Calculated properties

cubic SrTiO3 (Pm-3m) doped with Ge on 6.25% of the Ti sites (1.0×10²¹ cm⁻³), periodic array of neutral dopants, at the undoped r2SCAN lattice, site symmetry m-3m | r2SCAN (remark: not checked against measurements) | mean nearest-neighbor distance of Ge: 1.910 Å | displacement of Ge from the lattice site: 0.00 Å | mean nearest-neighbor distance of the replaced atom in the undoped host: 1.953 Å
Ga-site-doped GaSb (F-43m) with 2.7×10²⁰ Ge atoms per cm³ (1.56% of that sublattice), periodically repeated neutral dopants, r2SCAN+rVV10 lattice constants of the pristine host, site symmetry -43m | r2SCAN (remark: not checked against measurements) | mean nearest-neighbor distance of Ge: 2.683 Å | displacement of Ge from the lattice site: 0.00 Å | mean nearest-neighbor distance of the replaced atom in the undoped host: 2.643 Å